Calculated properties

## bismuth nickel selenide (BiNiSe) [Pmn2₁]
r2SCAN+rVV10 results
total magnetic moment per atom: 0.12 Bohr magnetons per atom

## TlAg₁₃In₇Ga₇O₂₈ [P3]
HSEsol results
total magnetic moment per atom: 0.00 Bohr magnetons per atom

## BaLaZr₃Ru₂SnSe [P4/nmm]
r2SCAN results
total magnetic moment per atom: 0.00 Bohr magnetons per atom

## magnesium zinc oxide (MgZn₆O₇) [R3]
HSE06 results
total magnetic moment per atom: 0.00 Bohr magnetons per atom

## lithium zinc nitride (Li₆Zn₉N₈) [Imm2]
r2SCAN results
total magnetic moment per atom: 0.00 Bohr magnetons per atom

## Hf₆Ta₁₉C₂₁N₆ [P3̄1m]
r2SCAN results
total magnetic moment per atom: 0.00 Bohr magnetons per atom

## titanium tungsten boride (Ti₂WB₅) [Cmcm]
r2SCAN results
total magnetic moment per atom: 0.00 Bohr magnetons per atom

## cinnabar-type mercury selenide
HSE06+D3 results
total magnetic moment per atom: 0.00 Bohr magnetons per atom